{"compound": "Ba2OTe", "space_group": "P4/nmm, no. 129", "system": "at the lattice parameters of Sr2OTe", "method": "PBEsol", "remark": "doubtful: two programs disagree under PBEsol", "computed smallest direct gap [eV]": 1.168, "expt.": "unstrained Ba2OTe (P4/nmm): optical gap 3.0 eV (approximate value)"}